Computed values

| formula | symmetry | case | theory | remark | result |
|---|---|---|---|---|---|
| lithium aluminum selenide | I$\bar{4}$2d | (110) face, 6.2 Å thick layer | GGA-PBEsol | - | electron affinity χ 3.6 eV |
| zinc tin antimonide | I$\bar{4}$2d | Cr dopant on a Sn site, on 1 of 8 sublattice sites | r²SCAN | doubtful: the moment doesn't fit the electron count, so bands are partly filled on this k-mesh | total spin magnetic moment of the cell 2.766 μB; maximum local spin moment 3.553 μB |
| Al$_{5}$Ni$_{3}$PtIr | P4mm | (110) face, 6.2 Å thick layer | HSE06 | doubtful: it includes the strain energy of another functional's geometry | surface energy σ 1.7 J/m^2 |
| HfCl$_{2}$Br$_{2}$ | P2/c | - | HSE06+D3(BJ) | - | volume per atom 29 Å3/atom |
| NiVGe | P2$_{1}$/m | (001) face, 13.4 Å thick layer | LDA | - | density of electronic states g(E) within roughly 0.2 eV on either side of the Fermi level 0.785 states/eV per atom |
| Au$_{2}$AgCuO$_{4}$ | P2$_{1}$/m | - | rev-vdW-DF2 | - | volume per atom 14 Å3/atom |
| TaNi3 | Pm-3n | neutral Ta-on-Ni antisite, 32-atom cell | r²SCAN | - | density of electronic states g(E) within roughly 0.4 eV on either side of the Fermi level 0.650 states/eV per atom |
| alpha-rubidium azide | I4/mcm | - | GGA-PBEsol | - | C$_{44}$ 8.78 GPa; Poisson's ratio (Voigt–Reuss–Hill average) 0.277; longitudinal wave velocity of the polycrystalline aggregate 3.440 km s⁻¹; transverse sound velocity v$_{t}$ of the polycrystalline aggregate 1.911 km s⁻¹; elastic-constant Debye temperature T$_{D}$ 240.5 K |
| TcV | Pm$\bar{3}$m | (110) face, 8.5 Å thick layer | r2SCAN+SOC | - | density of electronic states g(E) within roughly 0.2 eV on either side of the Fermi level 0.822 states/eV per atom |
| GeSi$_{3}$ | Pmmn | (100) face, 11.7 Å film with H-terminated surfaces | HISS | - | ionization energy 5.2 eV |
| LiSr4Ta2NbO12 | I4/mmm | - | mBEEF | - | volume per atom 13 Å3/atom |
| InCaNaF$_{6}$ | P3 | - | HSE06 | - | volume per atom 12 Å3/atom |
| Sc$_{2}$Fe$_{2}$CSn$_{2}$ | C2/m | (010) face, 6.7 Å thick layer | r²SCAN | - | work function Φ 3.9 eV |
| In2Ge2O7 | Fd-3m | P substituting for O (2-fold site), 1 in 28 | GGA-PBEsol | doubtful | substitution energy E$_{sub}$ 6.2 eV |
| RuSrSi$_{3}$ | I4mm | neutral Ru vacancy, 25-atom host supercell, chemical potentials taken from the elemental phases | r2SCAN+SOC | doubtful: it includes the strain energy of another functional's geometry | E$_{form}$ 2.0 eV |
| Pt$_{6}$Ge$_{3}$Si | Amm2 | (010) face, 3.5 Å thick layer | BEEF-vdW | doubtful: the gap is so narrow that the bands may be crossed or inverted | calculated direct band gap 0.149 eV |
| In$_{7}$Pd$_{3}$ | Im$\bar{3}$m | Cd dopant on an In site (4-fold site), on 1 of 28 sublattice sites | r²SCAN | doubtful | substitution energy E$_{sub}$ 0.3 eV |
| TaNbAgS4 | - | neutral Ag-on-Nb antisite in a sheet, 28-atom cell, from the pure elements | r2SCAN+SOC | - | E$_{form}$ 4.7 eV |
| Ga$_{3}$InRh$_{4}$Ca$_{2}$ | P$\bar{4}$m2 | - | r²SCAN | - | density of electronic states g(E) within roughly 0.4 eV on either side of the Fermi level 0.383 states/eV per atom |
| Pt$_{3}$SeS$_{5}$ | Cm | freestanding sheet, 2-layer slab | rev-vdW-DF2 | - | m$_{h}$* (harmonic average over directions) 0.740 mₑ |
| Cu$_{4}$Ni$_{4}$Pt | I4/mmm | (110) face, 10.7 Å thick layer | GGA-PBEsol | - | mean nearest-neighbour distance 2.470 Å; distance between the top and bottom atomic planes of the slab 8.922 Å; shortest interatomic distance 2.457 Å |
| SnZnMnSe$_{4}$ | Imma | Al dopant on a Zn site, on 1 of 4 sublattice sites | GGA-PBEsol | - | density of electronic states g(E) within roughly 0.4 eV on either side of the Fermi level 0.407 states/eV per atom; spin polarization near the Fermi level 25.44 %; total spin magnetic moment of the cell 16.51 μB; maximum local spin moment 3.902 μB |
| dicobalt germanide | P4/nmm | (001) face, 11.7 Å thick layer | HSE06 | - | density of electronic states g(E) within roughly 0.2 eV on either side of the Fermi level 0.282 states/eV per atom; spin polarization near the Fermi level -7.37 %; maximum local spin moment 2.126 μB |
| Cr$_{4}$GeSe$_{8}$ | F$\bar{4}$3m | neutral antisite Se on the Cr sublattice, 26-site supercell | GGA-PBEsol | - | density of electronic states g(E) within roughly 0.4 eV on either side of the Fermi level 0.295 states/eV per atom; spin polarization near the Fermi level 46.68 %; total spin magnetic moment of the cell 19.66 μB; maximum local spin moment 2.750 μB |
| Al$_{2}$Ga$_{3}$As$_{3}$Sb$_{2}$ | Cm | (010) face, 6.2 Å thick layer | HSE06 | - | calculated direct band gap 1.092 eV |
| TiTaRu6 | P4/mmm | neutral Ru-on-Ta antisite, 32-atom cell | r²SCAN | - | average nearest-neighbor outward relaxation at the defect site -0.055 Å; maximum host-atom displacement 0.061 Å |
| AlPt$_{2}$Mg | I4/mmm | - | PET-OMat-S (machine-learned potential) | - | bulk modulus K 156 GPa |
| InAl2BP4 | Amm2 | - | TASK | - | calculated band-gap energy 1.2 eV |
| Pd$_{2}$YSi | P6$_{3}$/mmc | (10$\bar{1}$0) face, 14.7 Å thick layer | GGA-PBEsol | - | work function Φ 3.6 eV |
| L12 InAg$_{3}$ | - | Mn dopant on an In site, on 1 of 8 sublattice sites | r²SCAN | - | lattice parameter a 4.173 Å; average bond length at the dopant site (12 nearest neighbors) 2.917 Å; per-atom volume change ΔV/V$_{0}$ -0.842 % |
| Cs2CaF4 | I4/mmm | (001) surface, 14.7 Å film | GGA-PBEsol | - | electron affinity χ 0.6 eV |
| SnSi$_{3}$CGe$_{3}$ | Pmm2 | B dopant on a C site, on 1 of 4 sublattice sites | GGA-PBEsol | - | density of electronic states g(E) within roughly 0.4 eV on either side of the Fermi level 0.155 states/eV per atom |